DFT results

Au-Zn compound Au₇Zn₅ (C2/m) by DFT-r2SCAN → (ρλ)_max (worst transport axis) 12.9 ×10⁻¹⁶ Ω m²